amorphous InGaZnO4 of low density (4.75 g/cm³), In atom (bonded to 5 O; 3.41 Å from the defect) at interstitial H (charge -1; as H on metal; nearest metals Ga at 1.6 Å, In at 2.6 Å, Zn at 2.7 Å, In at 3.4 Å and Ga at 3.6 Å) by HSE06 on r2SCAN geometries (remark: such values missed their lab check, which had only other elements; a learned potential made the glass; usually not the lowest form at this charge) => C_Q (e²qQ/h) of ¹¹⁵In 295 MHz
CH3C(N)CHO* → CH3C(CH)N* + O* on Cu(111) by rev-vdW-DF2 (remark: not checked against measurements) => reaction energy at infinite separation of the adsorbed species 0.99 eV
isolated Li⁰–Sb⁰ atom pair, lowest-energy state found, zero impact parameter, as a function of c.m. collision energy by scalar-relativistic Hartree-Fock (remark: not checked against measurements) => closest-approach distance at 1000 eV 0.335 Å, closest-approach distance at 3000 eV 0.2022 Å
CH3CH on the Al-terminated (110) surface of Al3Ti by RPBE//rev-vdW-DF2 (remark: the same calculation in rev-vdW-DF2 missed its lab check) => formation energy referenced to gas-phase CH4 and H2 2.25 eV
intermediate in the aqueous cleavage of the Si-O bond of Si(CH3)2F-OSiH3 (a cluster model of a low-k organosilicate) by H3PO4, 3 further explicit waters, etchant at 1 mol/L, associative path; at this point: adduct by ωB97M-V/SMD//B3LYP-D4 => Si-O Wiberg bond order (bond to the leaving group) 0.64, q_IAO(central Si) 1.70 e, leaving O atom charge (IAO) -0.98 e
first intermediate in the aqueous cleavage of the Si-N bond of SiF3-NH2 (a cluster model of silicon nitride) by acid hydrolysis with H3O⁺, 3 further explicit waters, etchant at 1 mol/L, associative path; at this point: adduct by B3LYP-D4/C-PCM => Si–N distance to the leaving group 1.727 Å, Si–O distance to the incoming group 1.947 Å, ∠(new bond, bond to LG) 86 °
TiO2 in the amorphous state, reaction Ti-O + H2O → Ti-OH + H-O of one molecule with one Ti-O bond, one representative bond, d(Ti–O) = 2.02 Å, forming ∠Ti–O–Ti = 101° and 138°, attacked Ti bound to 6 O, leaving O to 3 Ti by r2SCAN+rVV10 (remark: a learned potential made the glass) => calculated E_LUMO − E_HOMO at Γ for the starting cell without the molecule 3.00 eV, calculated band gap E_g of the simulation cell (Γ point, pre-reactive complex) 2.88 eV
titanium-doped Hf0.5Zr0.5O2, orthorhombic, space group Pbcn (No. 60), 6.25% cation-site doping, ε_xx = ε_yy = -2% referred to the polar phase's (001) plane, this phase's own lowest-energy orientation, one SQS realization, Hf15Zr15Ti2O64 by HSE06 on r2SCAN+rVV10 geometries (remark: not checked against measurements) => calculated band gap E_g (counting any defect levels) 5.29 eV
V_O at the 180° (010) DW in polar o-phase HfO2 (Pca2_1), tetragonal mode preserved across the wall, polar layers in registry, charge state +2, defect at (0.25, 0.75, 0.25) in the nonpolar parent cell, 3-fold coordinated O site, one defect per 106 Å² of wall, wall motion with O remaining inside its cation tetrahedron by r2SCAN+rVV10 (remark: not checked against measurements; a lower form on the path isn't counted; uncorrected for its images' field, which can attract the wall) => E_a for the wall step through the defect, easier direction 0.022 eV, energy barrier for the DW to step through the point defect, hard direction of motion 0.022 eV, largest overall uphill energy for the domain wall to get past the defect, easier of the two directions 0.892 eV, maximum cumulative energy rise as the domain wall passes the defect, harder direction 0.905 eV
gas-phase reaction LaCl3(NH3) → LaCl3 + NH3 by CCSD(T)//PBE0-D3(BJ) (remark: not checked against measurements) => enthalpy of bond dissociation at 298 K 119.4 kJ mol⁻¹
tetragonal (P42/nmc) Hf0.5Zr0.5O2 with Y on 6.25% of the cation sites and Ta on 6.25% of the cation sites, stress-free, one quasi-random Hf14Zr14Y2Ta2O64 cell by HSE06 on r2SCAN+rVV10 geometries (remark: the same calculation in r2SCAN+rVV10 missed its lab check) => ΔE vs. Pca2_1 38.1 meV per formula unit
gaseous TaBr4 by PBE0-D3(BJ) => d(Ta-Br), centre to ligand 2.410 Å, partial charge on the central Ta from IAO population analysis 0.98 e, QTAIM charge on the central Ta 2.02 e
thermal ALD of Rh on Rh(111) from Rh(EtCp)(cod), then O3, then H2, doses: 10 Pa for 2 s then 100 Pa for 10 s then 100 Pa for 10 s, with 5 s purges, cod: 1,5-cyclooctadiene by a mean-field microkinetic model on rev-vdW-DF2 (worse than guessing on published processes) (remark: this model missed its lab check; the model has no sink for the precursor's carbon, so any that stays limits growth; no sign that the precursor is stable; the precursor may go on decomposing, so the real window may end far lower; the film may be impure) => high-temperature end of the ALD window for a scan from 50 to 400 °C 400 °C
the gas-phase dissociation SnH2(thf) → SnH2 + THF, thf: tetrahydrofuran by ωB97M-V//ωB97X-D3(BJ) (remark: not checked against measurements) => bond dissociation energy at 0 K 0.71 eV
wurtzite zinc oxide, N_O–H_i, charge +1, spin 1/2, about Cs symmetry, nucleus: Zn with 3 O at 1.89 to 1.91 Å, 1 H at 2.17 Å and 1 N at 2.30 Å, 2.3 Å from the atom with the most spin by DD-PBE0 on HSE06 geometries => quadrupole coupling constant of ⁶⁷Zn 55.4 MHz, N↑ − N↓ in the atom's Voronoi cell 0.038 electrons
an isolated pair of neutral B and Ga atoms, lowest electronic state found, classical scattering by the repulsive part of the potential, by centre-of-mass energy by scalar-relativistic ωB97M-V (remark: not checked against measurements) => momentum-transfer cross section at 100 eV 2.02 Å², momentum-transfer cross section at 300 eV 1.08 Å², momentum-transfer cross section at 1000 eV 0.486 Å², momentum-transfer cross section at 3000 eV 0.194 Å²
N on Si's site with added H near the interface of HfO2/SiO2 on Si0.75Ge0.25(001) strained to Si, 2.7 Å below interface 1 on the Si0.75Ge0.25 side, top SiO2/Si0.75Ge0.25(001) interface by DFT (r2SCAN) (remark: one site in one model; not checked against measurements) => dissociation energy for release of a free H atom, defect charge q = 0 in both initial and final states 3.11 eV, hydrogen binding energy referenced to the free atom (Fermi energy at the Si0.75Ge0.25 valence-band maximum, positive if favourable) 3.11 eV, H removal energy referenced to the free atom at E_F = (E_c + E_v)/2 of Si0.75Ge0.25 (positive if bound) 3.11 eV, hydrogen binding energy referenced to the isolated atom in the n-type limit (Fermi energy at the CBM of Si0.75Ge0.25, positive if favorable) 2.88 eV
wurtzite aluminum nitride, Cl_N, neutral, Cl relaxed off-center by PBEsol (partly with r2SCAN force constants) + T-matrix (remark: not checked against measurements; the change in the bonds probably reaches beyond the atoms calculated) => resonant frequency of phonon–defect scattering 3.0 THz
gas-phase dissociation ScMe3⁺ → ScMe2⁺ + CH3 by ωB97M-V//ωB97X-D3(BJ) (remark: not checked against measurements) => dissociation energy (T = 0 K) 0.77 eV
the gas-phase dissociative electron attachment e⁻ + ZrF2Cl2 → ZrF2Cl⁻ + Cl by r2SCAN-D4//ωB97X-D3(BJ) (remark: not checked against measurements) => E_th (thermochemical, 0 K) 4.12 eV
bare, unpassivated (100) MgO, Cl atom (bonded to Si, and to Mg of the surface; Cl-Si 2.27 Å, Cl-surface Mg 2.55 Å; one of 2 alike) of intact adsorbed Si2Cl6, surface coverage 0.71 nm⁻² by r2SCAN on r2SCAN+rVV10 geometries (remark: a bond of the surface opens) => Bader atomic charge q(Cl) in the electronic ground state -0.77 e, Q_Bader of Cl (final state, incl. core-hole charge) -0.04 e, extra electrons in the adsorbate's Bader volumes with the core hole relative to the ground state (overestimate of charge transfer) 0.12
w-Al0.67Sc0.33N(0001) capacitor (Al(111) electrodes, shorted, V = 0), 8 cation planes thick, ordered alloy with zigzag chains of the rarer cation, fcc Al strained to fit the film, abrupt single-domain model, with 1/3 H added for each outermost cation at its top interface, polarized away from the top interface by HSE06 band edges on the r2SCAN+rVV10 line-up (remark: this method missed its lab check; an electrode reconstructed) => electron SBH at the interface on the tail side of the polarization vector 1.35 eV, Φ_n (P pointing toward the interface) 1.52 eV, depth of the valence-band maximum below the electrode Fermi level (P away from the interface) 2.92 eV, depth of the valence-band maximum below the electrode Fermi level (P toward the interface) 2.75 eV
fluorinated cubic Y2O3(111) (bixbyite structure, θ_F = 9.3 nm⁻²), surface F atom (bonded to 4 Y; 1.6 Å below the surface's top heavy atom) by PBEsol ΔSCF on r2SCAN+rVV10 geometries (remark: its lab check passed, but had no case like this; one of several forms of this termination) => F 1s core-electron binding energy (CEBE) relative to vacuum after calibration to a single measured line 690.16 eV
amorphous Ga-Zn-O with Ga:Zn = 1:5, 11 O atoms (those within 4 Å of the defect) at an O vacancy (charge +2; the missing O was bonded to 4 Zn; nearest metals Zn at 2.1 Å, Zn at 2.3 Å, Zn at 2.3 Å, Zn at 2.4 Å and Zn at 2.9 Å) by DFT (r2SCAN) (remark: not checked against measurements; a learned potential made the glass; without the cell's charged background, about 0.2 eV higher per unit of positive charge) => mean O 1s binding energy shift in the initial-state approximation, relative to the same atoms without the defect 0.28 eV
the reaction Ru(OH)* → Ru* + OH* on Al-terminated RuAl(100) by harmonic transition-state theory on rev-vdW-DF2 (remark: this method missed its lab check on barriers) => log10(k_f/s⁻¹) at 200 °C 9.3, log10(k_f/s⁻¹) at 300 °C 9.7, log10(k_f/s⁻¹) at 400 °C 10.0, base-10 logarithm of the per-site reverse rate constant in s⁻¹ at 300 °C and unit coverages 7.0
the gas-phase dissociative electron attachment e⁻ + Sb(iPr)Cl2 → Sb(iPr)Cl⁻ + Cl by CCSD(T)//ωB97X-D3(BJ) (remark: not checked against measurements) => E_th (thermochemical, 0 K) 1.96 eV
gaseous In(NCO), name: (isocyanato)indium by ωB97X-D3(BJ) => harmonic vibrational wavenumber (mode 1 of 6, in increasing order) 50 cm⁻¹, harmonic vibrational wavenumber (mode 2 of 6, in increasing order) 360 cm⁻¹, harmonic vibrational wavenumber (mode 3 of 6, in increasing order) 664 cm⁻¹, harmonic vibrational wavenumber (mode 4 of 6, in increasing order) 674 cm⁻¹, harmonic vibrational wavenumber (mode 5 of 6, in increasing order) 1413 cm⁻¹, harmonic vibrational wavenumber (mode 6 of 6, in increasing order) 2304 cm⁻¹
wurtzite CoO(0001) with 5.7 bridging OH per nm² (a model of native cobalt oxide), reaction C6H6N* + H2 → aniline + H* at a full inhibitor layer of aniline (bound by aniline + OH* → C6H6N* + H2O; 3.6 per nm²), supercell area 1.40 nm², p_gas = 10 Pa by transition-state theory on HSE06-D3(BJ)//r2SCAN+rVV10 (remark: r2SCAN+rVV10 missed its lab check on layers' densities and losses; the reference surface relaxed to a lower form; the surface rearranged as it relaxed) => log10 of the back-reaction rate constant in s⁻¹ at 250 °C 9.9, E_a for desorption of the gaseous product (Arrhenius, 250 °C) 0.98 eV, decadic logarithm of the rate constant for release of the gaseous product from the surface in s⁻¹ at 250 °C 8.5, log10 of the reactive uptake coefficient at 250 °C -8.3
cleavage of one I atom from adsorbed SiI3 to form SiI2* and I* on the Sc/Si termination of ScSi(010) (axes chosen so that c < a < b) by harmonic transition-state theory on optB88-vdW//rev-vdW-DF2 (remark: the same calculation in rev-vdW-DF2 missed its lab check on barriers; the program warned about an electronic state; the saddle is mainly another motion than the bond's breaking; a reactant or product has no intact minimum; further bonds break past the saddle) => log10(k_f/s⁻¹) at 200 °C 10.7, log10(k_f/s⁻¹) at 300 °C 11.0, log10(k_f/s⁻¹) at 400 °C 11.2
GaAs(111)B-2×2 free of foreign adsorbates, reaction H2(g) → H* + H* (dissociative adsorption) at two atoms of one trimer (bare As and bare As), 1.66 nm² simulation cell by transition-state theory on r2SCAN+rVV10 (remark: this method missed its lab check on barriers) => log10 r (r in s⁻¹ per free site), from the gas phase at 1 Torr and 400 °C -11.2, log10 r (r in s⁻¹ per free site), from the gas phase at 1 Torr and 550 °C -8.3, log10 r (r in s⁻¹ per free site), from the gas phase at 1 Torr and 700 °C -6.3
ScPdSi (space group Pnma), r2SCAN structure, axes b < a < c by hybrid DFT (HSE06) => (ρ₀λ)_a, constant mean free path 34.2 ×10⁻¹⁶ Ω m², ρλ along the b axis at constant λ 9.63 ×10⁻¹⁶ Ω m², c-axis ρ₀λ figure of merit in the constant-mean-free-path approximation 43.6 ×10⁻¹⁶ Ω m², resistivity-mean free path product ρλ in the constant-λ approximation (from the orientationally averaged conductivity) 19.2 ×10⁻¹⁶ Ω m²
ZrAs2 (space group Pnma), r2SCAN structure, axes b < a < c by LAK => specific Sharvin conductance, (111) plane 0.112 ×10¹⁵ S/m²